Calculated properties

α-cristobalite SiO2(101) with 4.9 single silanols per nm², band of the Si-O stretch of OH bonded to Si (mixed with the motion of the slab's own bonds; bend of OH bonded to Hf and Si; 5 modes per cell) at the reacting site after the step O-H* + Hf(OMe)4 → O-Hf(OMe)3* + MeOH, 1.6 nm² cell
functional: PBEsol
remark: not checked against measurements; the product may have lower forms; rough, from few k-points
infrared intensity per cell, sum of the two in-plane polarizations: 470 km/mol